Computed values

- La<sub>6</sub>Sn<sub>2</sub>AsSe<sub>3</sub> (space group C2/m): r2SCAN+rVV10 electrons per atom (filled shells, La 5d) 2.0, band centre from the Fermi level (filled shells, La 5d) -2.52 eV, electrons per atom (filled shells, La 4f) 0.2, band centre from the Fermi level (filled shells, La 4f) -1.87 eV, electrons per atom (filled shells, Sn 5s) 1.3, band centre from the Fermi level (filled shells, Sn 5s) -6.70 eV
- neodymium rhenium silicide (Nd<sub>2</sub>Re<sub>3</sub>Si<sub>5</sub>) (space group P4/mnc): r2SCAN meta-GGA states at the Fermi level per eV per atom of its element (Nd 5d) 0.36, states at the Fermi level per eV per atom of its element (Re 5d) 0.65, states at the Fermi level per eV per atom of its element (Si 3p) 0.12
- Sc<sub>2</sub>CoGa<sub>8</sub> intermetallic (space group P4/mmm): r2SCAN meta-GGA states at the Fermi level per eV per atom of its element (Sc 3d) 0.46, states at the Fermi level per eV per atom of its element (Co 3d) 0.64, states at the Fermi level per eV per atom of its element (Ga 4s) 0.048, states at the Fermi level per eV per atom of its element (Ga 4p) 0.19
- Ca2Zn5Ge3 (space group Ibam): r2SCAN meta-GGA wavelength (dip in reflectance) 670 nm, reflectance (dip in reflectance) 51 %